DFT results

Crystal; Case; Theory; Remark; Activation energy from the adsorbed state [eV]
bare TiN(100); "reaction Ru(EtCp)(NC4H4) → C11H12NRu* + H* (by C-H scission, on the surface's metal atoms; Ru(EtCp)(NC4H4) = (ethylcyclopentadienyl)(pyrrolyl)ruthenium) at a full inhibitor layer of acetylacetone (enol) (bound by Hacac → C5H7O2* + ½ H2; 3.4 per nm²), 1.78 nm² cell"; r2SCAN+rVV10; "not checked against measurements; from a constrained structure, not a true saddle; its electronic state is in doubt"; 4.78
amorphous HfO2 with 6.7 OH per nm²; reaction O-H* + Mo(NMe2)4 → O-Mo(NMe2)3* + HNMe2 (Mo(NMe2)4 = tetrakis(dimethylamido)molybdenum), 1.19 nm² cell; rev-vdW-DF2//r2SCAN+rVV10; "r2SCAN+rVV10 missed its lab check on barriers; a spin crossing wasn't calculated; a structure isn't fully relaxed; its electronic state is in doubt; one patch of a glass that a learned potential made; the path was followed in a higher electronic state"; 0.15